H4 Li1 Na3 (space group Pm-3m)
functional: WC
remark: doubtful: it includes the strain energy of another functional's geometry
energy of mixing from LiH and NaH in the Fm-3m structure: 42.63 meV/atom